* (101) face of alpha-cristobalite SiO$_{2}$ carrying 4.9 hydroxyls per square nanometre as single silanols, C atom (in C10H16, which has no bond to the surface; bonded to H and 3 C) of reacted Sr(C5Me5)2 (split into C10H15Sr (on O) and C10H16 (with H from the slab, with no bond to the surface)), surface coverage 0.61 nm⁻²: r2SCAN ΔSCF on r2SCAN+rVV10 geometries (remark: its lab check passed, but had no case like this; other products may be lower) C 1s binding energy (referenced to the vacuum level of the adsorbate-free surface, calibrated to one measured line) 290.04 eV
* bare, unpassivated (0001) surface of the α polymorph of Al$_{2}$O$_{3}$, C atom (in C6H16NSi; bonded to H, N and 2 C; one of 2 alike) of the adsorbed product of the step SiH3* → SiH2* + H* (earlier: SiH3(NiPr2) dissociates at its bond to NiPr2), surface coverage 0.73 nm⁻²: PBEsol ΔSCF on r2SCAN+rVV10 geometries (remark: its lab check passed, but had no case like this; the product may have lower forms) C 1s binding energy (referenced to the vacuum level of the adsorbate-free surface, calibrated to one measured line) 290.31 eV
* hydroxylated monoclinic HfO$_{2}$($\bar{1}$11) slab carrying 2.3 terminal OH groups, 2.3 bridging OH groups and 2.3 H$_{2}$O molecules per square nanometer of surface, C atom (in C4H12NSi; bonded to 2 H, N and C; C-N 1.48 Å, C-C 1.52 Å) of the adsorbed product of the step O-H* + SiH2(NEt2)2 → O-SiH2(NEt2)* + HNEt2, surface coverage 0.76 nm⁻²: PBEsol ΔSCF on r2SCAN+rVV10 geometries (remark: its lab check passed, but had no case like this; the product may have lower forms) C 1s binding energy (referenced to the vacuum level of the adsorbate-free surface, calibrated to one measured line) 290.71 eV